First-principles data

- CsSc2F7 in Cmmm, neutral F vacancy (site 3 of 3), 30-atom cell, from the pure elements: HSE06 hybrid DFT (remark: doubtful: it includes the strain energy of another functional's geometry) formation energy 6.50 eV
- InGa4Al3N8 in Pm, C substituting for N (site 3 of 8), 1 in 16: HSE06 hybrid DFT calculated widest gap near the Fermi level 2.603 eV, calculated gap between filled and empty levels 0.000 eV
- monoclinic Al2Ga4BiScN8 in Pm: WC calculated band gap 0.39 eV
- orthorhombic SnMn3N in Cmcm: HSE06 hybrid DFT (remark: doubtful: it relaxed to a cell whose proportions differ from the given one's by over 8%) volume 16.3 Å³/atom
- orthorhombic RuV3 in Cmcm, (001) slab, slab thickness = 6.3 Å: WC work function 4.43 eV
- monoclinic B6P5As in Cm, neutral arsenic self-interstitial, 24-atom supercell, elemental reference states: mBEEF (remark: doubtful: it includes the strain energy of another functional's geometry) formation energy 8.82 eV
- monoclinic MoBa3O6 in C2/m, (010) slab, slab thickness = 9.1 Å: HSE06 hybrid DFT (remark: doubtful: the cells may differ in a second way, such as a distortion that only some of them made, so their differences needn't come from the stated change) calculated band gap 2.98 eV
- tetragonal ordered ZnSe0.5Te0.5 in I-42d, substitutional bromine on the tellurium site, site fraction 1/8: r2SCAN meta-GGA lattice constant a 5.913 Å, lattice constant c 11.77 Å, mean distance from the doped site to its 4 nearest neighbours 2.713 Å, change in volume per atom 0.775 %
- AgCo2GaF8 in Cmmm: DFT (PBEsol) (remark: not the ground state) largest spin moment on one atom 2.591 μB
- SrGeSe3 in C2/m, (001) surface, 18.8 Å film: MS-B86bl (remark: doubtful: it includes the strain energy of another functional's geometry) surface energy 0.07 J/m2
- In4Bi2SeS in F222: HSE06 hybrid DFT calculated band gap 0.00 eV
- orthorhombic ordered Hg0.6Zn0.4Te in Imm2, (100) slab, slab thickness = 4.5 Å: HSE06 hybrid DFT mean distance to the nearest neighbour 2.644 Å, distance between the film's outermost nuclei 2.981 Å, shortest distance between two atoms 2.579 Å